Simulation summary

With r2SCAN+rVV10//rev-vdW-DF2, we obtain for the surface step CH2CHCHCHO* + O* → CH2CHCHCO* + OH* on the (211) face of rhodium (remark: the same calculation in rev-vdW-DF2 missed its lab check; the slab's lower magnetic state isn't used) an E_TS − E_IS, with the reactants adsorbed separately as the initial state of 1.55 eV.
With rev-vdW-DF2, we obtain for the reaction TiCl4* + AlCl3* → AlCl4* + TiCl3* on Al-terminated Al3Ti(110) (remark: this method missed its lab check; the program warned about an electronic state; close to its periodic image, so may depend on the cell's size; only an estimate, as no saddle converged) an E_TS − E_IS, with the reactants adsorbed separately as the initial state of 1.26 eV.
Calculations on the surface step CHC(O)CC(C)O* + O* → CC(O)CC(C)O* + OH* on the (321) face of molybdenum with RPBE//rev-vdW-DF2 yield an E_TS − E_IS, with the reactants adsorbed separately as the initial state of 1.77 eV.
With RPBE//rev-vdW-DF2, we obtain for the surface step CH2C(C)C* + O* → CHC(C)C* + OH* on the (10-15) face of ruthenium an E_TS − E_IS, with the reactants adsorbed separately as the initial state of 2.08 eV.
Calculations on the surface step CHCHCHCHCCHC* + O* → CCHCHCHCCHC* + OH* on the (111) face of nickel with rev-vdW-DF2 (remark: this method missed its lab check) yield an E_TS − E_IS, with the reactants adsorbed separately as the initial state of 1.21 eV.
Calculations on the reaction Ir(hfac)* + H* → Ir* + Hhfac* on Ir(211) (Hhfac: hexafluoroacetylacetone (enol), hfac: hexafluoroacetylacetonate) with r2SCAN+rVV10//rev-vdW-DF2 (remark: the same calculation in rev-vdW-DF2 missed its lab check; the saddle is only one stage's, and another may be higher; DFT didn't follow the whole path) yield an E_TS − E_IS, with the reactants adsorbed separately as the initial state of 1.96 eV.
Calculations on the reaction step from WCl5* and AlH3* to AlH3Cl* and WCl4* on the W(110) facet with rev-vdW-DF2 (remark: this method missed its lab check; the barrier may be far too high, as the path may not begin at the reactant's lowest pose; only an estimate, as no saddle converged) yield an E_TS − E_IS, with the reactants adsorbed separately as the initial state of 1.26 eV.
With RPBE//rev-vdW-DF2, we obtain for the elementary step ScBr3* + AlH2* → AlH2Br* + ScBr2* on Al/Sc-terminated Al3Sc(111) an E_TS − E_IS, with the reactants adsorbed separately as the initial state of 1.34 eV.
With r2SCAN+rVV10//rev-vdW-DF2, we obtain for Co(tmeda)Cl2* + AlH3* → Co(tmeda)Cl* + AlH3Cl* on the Al/Co-terminated CoAl(110) surface (tmeda: tetramethylethylenediamine) (remark: the same calculation in rev-vdW-DF2 missed its lab check; the energy of spin polarization is rev-vdW-DF2's; may be too high, as its change with spin is borrowed; only an estimate, as no saddle converged; the slab's lower magnetic state isn't used; further bonds break past the saddle) an E_TS − E_IS, with the reactants adsorbed separately as the initial state of 0.09 eV.
Calculations on the surface reaction Si3H8_ads + Br_ads → SiH3SiH2SiH2_ads + HBr_ads on Si-terminated NbSi2(10-12) with rev-vdW-DF2 (remark: this method missed its lab check; only an estimate, as no saddle converged) yield an E_TS − E_IS, with the reactants adsorbed separately as the initial state of 1.54 eV.
With r2SCAN+rVV10//rev-vdW-DF2, we obtain for the reaction TiF4* + SiCl3* → TiF3* + SiCl3F* on Si-terminated C49-TiSi2(021) (axes a < c < b) (remark: the same calculation in rev-vdW-DF2 missed its lab check; the saddle is only one stage's, and another may be higher; DFT didn't follow the whole path) an E_TS − E_IS, with the reactants adsorbed separately as the initial state of 0.72 eV.
Calculations on the surface step H2O* + Cl* → HCl* + OH* on the (111) face of copper with r2SCAN+rVV10//rev-vdW-DF2 (remark: the same calculation in rev-vdW-DF2 missed its lab check) yield an E_TS − E_IS, with the reactants adsorbed separately as the initial state of 1.23 eV.